Calculated properties

At the HSE06 level, the vacancy-Ge pair (Va(Al)–Ge(Al)) in α-aluminum(III) oxide (R3̄c, No. 167) (charge 0, spin 1, about C1 symmetry, nucleus: Al with 6 O at 1.84 to 1.99 Å, 1.87 Å from the atom with the most spin, mean of 2 alike) (remark: the ground state is unsure; the isotropic part lacks core polarization) shows a ²⁷Al principal hyperfine constant A_ii (smallest in magnitude) of -8.49 MHz, a principal ²⁷Al hyperfine coupling of second-largest magnitude of -10.3 MHz and a largest-magnitude principal value of the ²⁷Al hyperfine tensor of -10.6 MHz. At the HSE06 level, a P dopant on an Al site in AlN (aluminium nitride) (charge -3, spin 1/2, about C1 symmetry, nucleus: Al with 4 N at 1.82 to 1.89 Å, 3.13 Å from the atom with the most spin) (remark: this charge is never the stable one; the isotropic part lacks core polarization) shows a ²⁷Al principal hyperfine constant A_ii (smallest in magnitude) of 38.9 MHz, a principal ²⁷Al hyperfine coupling of second-largest magnitude of 39.1 MHz and a largest-magnitude principal value of the ²⁷Al hyperfine tensor of 46.8 MHz.